According to DFT-r2SCAN, Al8Ga3Sr3 (space group Immm) has an absorption cross section per unit volume of a small sphere in water from 400 to 700 nm of 11 μm²/μm³ and an absorption cross section per unit volume of a small sphere in water from 700 to 1350 nm of 4.8 μm²/μm³.